Crystal; Space group; Case; Theory; Remark; Result
bare Si(100)-p(2×2) surface with asymmetric dimers; -; one impact of a neutral 50 eV Ar atom, incident at 0° to the surface normal, trajectory 1.31 Å and 0.90 Å from two Si atoms at 0.7 Å and 1.4 Å below the top respectively, 0 K slab, depth zero at the host's highest atom and increasing inward; r2SCAN molecular dynamics; one trajectory, not a mean; "potential energy gain after 24.4 fs 19.75 eV; potential energy gain after 33.5 fs 9.47 eV; potential energy gain after 91.1 fs 30.91 eV; potential energy gain after 193.7 fs 29.76 eV; potential energy gain after 244.7 fs 28.48 eV; potential energy gain after 307.7 fs 26.43 eV"
SiH3CH3* dissociation into SiH2CH3* and H* on the Si-terminated (112) surface of tetragonal WSi2 with 8.0 preadsorbed Cl atoms per nm²; -; supercell area of 1.24 nm²; harmonic transition-state theory on rev-vdW-DF2; "this method missed its lab check on clean surfaces' barriers; the surface itself rearranges; the layer rearranges into a lower form than its reference; the layer has a lower arrangement that the search missed; counts from the reactant's rearranged layer; the top may be too high, as its layer is in a higher form than the reactant's; may include a further rebuilding of the surface"; "200 °C forward rate constant, log10(k/s⁻¹) -7.9; 300 °C forward rate constant, log10(k/s⁻¹) -4.6; 400 °C forward rate constant, log10(k/s⁻¹) -2.3"
HCHO* → CH2* + O* step on ruthenium(0001) carrying 1.9 preadsorbed 1,3-cyclohexadiene (chd) molecules per nm²; -; 1.59 nm² cell, chd: 1,3-cyclohexadiene; RPBE//rev-vdW-DF2; any barrier to entering the layer is left out; transition-state energy referenced to the vapour-phase reactant 0.44 eV
GeSe in non-crystalline form; -; reaction Ge-Ge + HF → Ge-F + H-Ge of one molecule with one Ge-Ge bond, at one 2.5 Å bond picked for a low product, with the attacked Ge bonded to 3 Se and 1 Ge, and the leaving Ge to 4 Ge at angles of 82°, 107° and 112° to the bond; r2SCAN on r2SCAN+rVV10 geometries; "barely checked against measurements; a learned potential made the glass; probably about 0.2 eV too low, to judge by coupled cluster on molecules"; "transition-state energy relative to the gas-phase molecule and pristine glass 1.37 eV; barrier height from the molecule's lowest-energy configuration adjacent to the bond 1.17 eV"
Al on Si's site near the interface of Si3N4 on the polar faces of Al0.25Ga0.75N; -; 1.7 Å into the amorphous Si3N4 from interface 1, the metal face, (0001), of Al0.25Ga0.75N against Si3N4, at a site bonded to 4 N; r2SCAN; "one site in one model; one charge is only metastable; the glass itself may hold the carrier; involves a charge at which the stack's own anions bond to each other; the same calculation in HSE06 missed its lab check"; E(+1/0) − EV, with EV of Al0.25Ga0.75N -0.19 eV
α-cristobalite SiO2(101) with a single-silanol density of 4.9 nm⁻²; -; gain peak (mostly the bend of CH bonded to two O) in the infrared difference spectrum (after less before, reacting groups only, field normal to the surface, 20 cm-1 line width) of the step O-HfCl3* + HCOOH → O-HfCl2(O2CH)* + HCl (earlier: HfCl4 binds at O-H and loses Cl as HCl), 1.6 nm² surface cell; r2SCAN+rVV10; "such values missed their lab check in r2SCAN+rVV10; the product may have lower forms"; ν̃_harm 1309 cm⁻¹
a-In-Zn-O (In:Zn = 1:1) containing an O_i defect; -; site hosting a peroxo group at defect charge 0, one O having Zn neighbors at 1.96 and 2.09 Å, its partner Zn at 2.06 Å and In at 2.13 Å; HSE06; "a learned potential made the glass; not checked against measurements, and a related check on crystals missed; one site in one model"; E(0/2-) - E_VBM 1.38 eV
a free-standing (110) film of 6 cation layers cut from tetragonal (P42/nmc) HfO2; -; indexed on a 3.6 × 3.6 × 5.2 Å cell, with 2 NH3 taken up on each face per 26 Å² cell; r2SCAN+rVV10; "not checked against measurements; it may have no barrier to the lower form; only metastable"; "layer-averaged bond length for cation layer 1 (layer 1 outermost, both faces averaged) 2.162 Å; layer-averaged bond length for cation layer 2 (layer 1 outermost, both faces averaged) 2.135 Å; layer-averaged bond length for cation layer 3 (layer 1 outermost, both faces averaged) 2.146 Å"
niobium diboride; P6/mmm; chromium interstitial migration; r2SCAN; -; "magnetic moment of Cr in the lowest-energy state 0 μB; defect relaxation volume in the ground state 19.3 Å³; minimum Cr-B distance in the ground state 1.95 Å"
excess Pt atom in non-crystalline Si2N2O; -; in charge state +3, EF = (E_VBM + E_CBM)/2, averaged over the most favourable site per cell; DD-PBE0 on r2SCAN geometries; "not checked against measurements; a learned potential made the glass; charge or spin leaves the guest in some cells; the guest binds to a flaw of the glass in some cells"; solution energy with a gas-phase Pt atom as reference 3.11 eV
baddeleyite (zirconium dioxide); -; vacancy–lanthanum complex (VO–LaZr), lowest-energy configuration for each charge state; r2SCAN; "the supercell may bias an open shell's anisotropy; not checked against measurements"; "slope of the defect formation energy versus biaxial strain in the (001) plane (tensile positive) for charge state 0 -129 meV/%; strain derivative of the defect formation energy under uniaxial tension along [100], charge state 0 -35 meV/%"
amorphous In-Zn-O with In:Zn = 5:1; -; O atom (bonded to 4 In at 2.10 to 2.26 Å), defect-free quenched configuration #7; r2SCAN with semicore states; "such values missed their lab check; a learned potential made the glass"; oxygen-17 quadrupolar coupling C_Q 2.59 MHz
N vacancy with added 2 H near the interface of pseudomorphic Al0.25Ga0.75N on GaN(0001); -; 1.0 Å into the Al0.25Ga0.75N from interface 1, the Ga face, (0001), of GaN against Al0.25Ga0.75N; HSE06; "one site in one model; a metastable level; this method missed its lab check"; "E(+3/+2) − EV, with EV of GaN 2.30 eV; E(0/-1) − EV, with EV of GaN 3.20 eV"
ordered Hf0.5Zr0.5O2; Pc; gallium–fluorine complex (GaHf–FO), polar orthorhombic phase, Hf and Zr in alternate (001) planes, charge +1, spin 1/2, on the O site with 2 Hf and 1 Zr at a mean 2.11 Å, about C1 symmetry, nucleus: Ga with 5 O at 1.89 to 2.05 Å, part of the defect, 2.02 Å from the atom with the most spin; HSE06; "a lower, rearranged state exists; the isotropic part lacks core polarization"; "⁶⁹Ga isotropic hyperfine coupling -74.7 MHz; b(⁶⁹Ga) (axial hf term, A∥ = a + 2b) -1.07 MHz"
zinc-blende gallium arsenide; F-43m; tellurium–gallium complex (TeAs–GaAs), charge -1, atom: Te with 4 Ga at 2.64 to 2.74 Å, part of the defect; PBEsol ΔSCF on r2SCAN geometries; "such values missed their lab check, which had only other elements; one k-point can split like atoms by about 0.3 eV"; Te 3d core-level binding energy shift relative to substitutional Te on the As site in charge state +1 -0.54 eV
a Ge vacancy near the interface of SiO2 on Si0.75Ge0.25(110) strained to Si; -; 6.8 Å into the Si0.75Ge0.25 from interface 1, at a site bonded to 1 Ge + 3 Si, Fermi level at the VBM of Si0.75Ge0.25, against Ge; HSE06; "one site in one model; a nearby site is lower; a lower state of another sort isn't counted; not checked against measurements"; "ΔEf, charge state 0 3.68 eV; ΔEf, charge state -1 4.18 eV"
Cl-terminated Si0.5Ge0.5(100)-(2×1) (one Cl per dimer atom); -; "surface Si atom (bonded to Cl and 2 Ge, and to Cl of the adsorbate; 1.1 Å below the adsorbate-free surface's top heavy atom) beside reacted Cl2 (split into 2 × Cl (on Si)), surface coverage 0.82 nm⁻²"; r2SCAN ΔSCF on r2SCAN+rVV10 geometries; "one random arrangement of the alloy; other products may be lower"; "EB(Si 2p3/2) (adsorbate-free surface E_vac = 0, calibrated to one experimental line) 106.84 eV; Si 2p3/2 binding energy shift relative to the substrate peak 1.53 eV; Si 2p3/2 initial-state shift vs. the substrate line 1.26 eV; final-state contribution to the Si 2p3/2 core-level shift relative to the substrate peak 0.27 eV"
rock salt AlN with As on 2.08% of the anion sites; -; supercell of Al48N47As, σij = 0 for all components; HSE06 on r2SCAN+rVV10 geometries; the same calculation in r2SCAN+rVV10 missed its lab check; total energy difference with respect to the wurtzite phase 356.8 meV per formula unit
amorphous InGaZnO_x (In/Ga/Zn molar ratio 1/3/2); -; "Zn atom (bonded to 4 O; 3.33 Å from the defect) at interstitial H (charge +1; as a hydroxyl; nearest metals Ga at 2.4 Å, Zn at 2.6 Å, In at 3.0 Å, Ga at 3.1 Å and Zn at 3.3 Å)"; HSE06 on r2SCAN geometries; "such values missed their lab check; a learned potential made the glass"; C_Q(⁶⁷Zn) 32.6 MHz
MoN; Pnma; interstitial Cl, Cl takes a site of N and pushes that atom out, under 1 bar of Cl2, if no compound forms; PBEsol on rescaled r2SCAN geometries; "not checked against measurements; the defect's cell may have distorted, which slightly raises its energy; the small cell strains the interstitial, raising its energy"; "log₁₀ solubility of Cl (Cl/host atomic ratio) at 100 °C -84.6; log₁₀ solubility of Cl (Cl/host atomic ratio) at 400 °C -49.1; log₁₀ solubility of Cl (Cl/host atomic ratio) at 800 °C -32.6"
Si-doped AlN (P63mc, 6.25% of Al sites substituted, 3.0×10²¹ cm⁻³); -; periodic doping, neutral charge state, lattice vectors held at pristine r2SCAN values, 3m symmetry at the dopant, SOC off; TASK on r2SCAN geometries; "not checked against measurements; another form is close in energy, and other methods may prefer it; its carriers are neither clearly free nor bound; the conduction band edge is ill-defined"; "energy shift on doping of the lowest component of the split conduction band minimum -0.985 eV; spectral weight of the lowest CBM-derived level 32 %; energy of the second-lowest split conduction-band-edge level in the doped crystal relative to the undoped edge 0.113 eV; Bloch spectral weight of the next-to-lowest level of the split CB edge 61 %"
decomposition of surface-bound CH3CH2I to surface-bound CH2CH2I and H on Ir(111) with 11.6 coadsorbed F atoms per nm²; -; supercell area of 1.03 nm²; RPBE//rev-vdW-DF2; not checked against measurements; reaction energy E_rxn, non-interacting separate adsorbates 0.68 eV
indium and yttrium co-doped AlN, rocksalt phase, at 16.7% and 16.7% of the cation sites, respectively; -; 0 GPa, Al32In8Y8N48 quasirandom supercell, single configuration; HSE06 on r2SCAN+rVV10 geometries; not checked against measurements; "VBM relative to wurtzite, aligned at the anions 0.62 eV; E_CBM − E_CBM(wurtzite), aligned at the anions 0.77 eV"
restructured, hydroxylated tetragonal-phase SrTiO3(001) slab, SrO-terminated, with OH bridging pairs of Sr and lattice OH, with 5.0 HF per square nanometre adsorbed; -; 1.21 nm² supercell; r2SCAN+rVV10; a rebuilt layer, which a real surface needn't reach; "Bader charge before modification (mean), lifted surface O bonded to 1 added H -1.41 e; post-modification mean Bader charge, lifted surface O bonded to 1 added H -1.24 e; average pre-modification O–Sr bond distance over the unbroken backbonds of lifted surface O coordinated to 1 added H 2.532 Å; d_avg of uncleaved oxygen–strontium back bonds once the surface is modified (lifted surface O carrying 1 added H) 2.775 Å"
Ni2Al3; P-3m1; nickel-site sodium (NaNi), Δμi ≤ 0 and vacancy E_f ≥ 0 as the only bounds on the rich limits, no limits from other compounds; RPBE on r2SCAN geometries; not checked against measurements; "solution energy of Na under Ni-rich conditions, relative to bulk Na 4.00 eV; solution energy of Na under Al-rich conditions, relative to bulk Na 2.51 eV"
ordered Ga0.125Al0.875N; Cm; aluminum-site lithium (LiAl), chemically ordered alloy, 2a site, 4 N neighbors, mean bond length 1.90 Å; HSE06; -; "shortest Li–N bond length, q = -2 2.02 Å; off-centre displacement of the Li atom at charge -2 0.01 Å"
Rh2Si; Pnma; Co2Si prototype, b < a < c setting, pure shear stress on (010) along [100], other strains free to relax; r2SCAN; -; "length of the most stretched Rh–Rh bond at 14% shear strain 3.090 Å; length of the most stretched Rh–Rh bond at 15.8% shear strain 3.156 Å; length of the most stretched Rh–Rh bond at 17.5% shear strain 3.215 Å"
amorphous Ga-Zn-O with Ga:Zn = 1:2; -; "O atom (bonded to 1 Ga and 3 Zn; 3.86 Å from the defect) at an O vacancy holding one H (charge +1; as H on metal; the missing O was bonded to 2 Ga and 1 Zn; nearest metals Zn at 1.9 Å, Ga at 2.0 Å, Ga at 2.4 Å, Zn at 3.2 Å and Ga at 3.3 Å)"; r2SCAN; "such values missed their lab check; a learned potential made the glass"; "oxygen-17 quadrupolar coupling C_Q -2.11 MHz; ηQ 0.86"
Zn-substituted GaP (F-43m, 1.56% Zn occupancy on the Ga site, 3.9×10²⁰ cm⁻³); -; periodic dopants in the neutral charge state, lattice vectors of the r2SCAN-relaxed undoped host, spin-orbit effects omitted; LAK on r2SCAN geometries; not checked against measurements; "energy of the VBM above the Fermi level for the undoped host at the same hole concentration, assuming rigid bands 0.132 eV; rigid-band DOS at EF of the host at the same p-type carrier concentration 4.5e+21 per eV per cm³"
aqueous-phase scission of the silicon–germanium bond in Si(GeH3)(OH)F-GeH3 (a molecular model for SiGe) by HF; -; 3 additional explicit water molecules, 1 M etchant, associative mechanism; ωB97M-V/SMD//B3LYP-D4; this method missed its lab check; Eel(product complex) − Eel(separated reactants) -139.5 kJ mol⁻¹
loss of one H atom from adsorbed CH2CHCHCO to the Al/Ru-terminated RuAl(110) surface, leaving CH2CCHCO* and H*; -; -; RPBE//rev-vdW-DF2; -; "activation energy from the adsorbed reactant 0.54 eV; transition-state energy referenced to the vapour-phase reactant -0.79 eV"
cubic dysprosia; -; cobalt at an interstitial site (Co_i); HSE06; "a lower state may be missing; less sure for a partly filled d or f shell; the host's gap may be too narrow; this method missed its lab check"; "E(3+/2+) - E_VBM 0.55 eV; E_CBM - E(3+/2+) 4.91 eV; E(2+/+) - E_VBM 2.67 eV; E_CBM - E(2+/+) 2.79 eV; E(+/-) - E_VBM 5.05 eV; E_CBM - E(+/-) 0.41 eV"